Computed values

With PBEsol, we obtain for PtPdSe$_{4}$ (space group P2$_{1}$/c, monoclinic) (-0.8% uniaxial deformation along [001]) a longest distance from Se to its first shell of neighbours of 2.444 Å and a mean transverse strain of 0.321 %.

Calculations on Pb$_{4}$SSe$_{2}$Te (space group Cm, monoclinic) ((100) biaxial strain, ε = -0.75%) with PBEsol yield a longest distance from Se to its first shell of neighbours of 3.087 Å and a strain normal to the (100) plane of 0.831 %.

With r²SCAN, we obtain for ordered GeSe$_{0.5}$Te$_{0.5}$ (space group Cm, monoclinic) ((010) biaxial strain, ε = +1%) a longest distance from Se to its first shell of neighbours of 3.298 Å and a strain normal to the (010) plane of -0.438 %.

Calculations on Pb$_{2}$SnSeTe$_{2}$ (space group Cm, monoclinic) ((100) biaxial strain, ε = -2.25%) with r²SCAN yield a longest distance from Se to its first shell of neighbours of 3.327 Å and a strain normal to the (100) plane of 2.013 %.

Calculations on ZrSnS$_{2}$Se$_{2}$ (space group Cm, monoclinic) ((100) biaxial strain, ε = +2.4%) with r2SCAN+D3(BJ) yield a longest distance from Se to its first shell of neighbours of 2.811 Å and a strain normal to the (100) plane of -1.946 %.

Calculations on MgMn2Se3 (space group Cmcm) (-1.5% biaxial strain in the (001) plane) with PBE yield a longest distance from Se to its first shell of neighbours of 2.736 Å and a strain normal to the (001) plane of 0.945 %.

Calculations on Pb$_{3}$SeO$_{6}$ (space group Cmcm, orthorhombic) with r2SCAN+rVV10 yield a longest distance from Se to its first shell of neighbours of 1.659 Å.

Calculations on ordered GeS$_{0.5}$Se$_{1.5}$ (space group C2, monoclinic) ((001) biaxial strain, ε = +1.2%) with r²SCAN yield a longest distance from Se to its first shell of neighbours of 2.374 Å and a strain normal to the (001) plane of -1.199 %.

Calculations on ZnIn$_{2}$Se$_{4}$ (space group Aem2, orthorhombic) ((001) biaxial strain, ε = +2.4%) with PBEsol yield a longest distance from Se to its first shell of neighbours of 2.654 Å and a strain normal to the (001) plane of -2.522 %.

With PBEsol, we obtain for Te5Se7 (space group P1) (+1% biaxial strain in the (001) plane) a longest distance from Se to its first shell of neighbours of 2.699 Å and a strain normal to the (001) plane of -1.290 %.

With r2SCAN+D3(BJ), we obtain for ordered MoS$_{1.5}$Se$_{0.5}$ (space group P2$_{1}$/m, monoclinic) ((001) biaxial strain, ε = -2.4%) a longest distance from Se to its first shell of neighbours of 2.507 Å and a strain normal to the (001) plane of 1.022 %.

Calculations on VOSe (space group Cmmm) with PBEsol yield a longest distance from Se to its first shell of neighbours of 2.522 Å.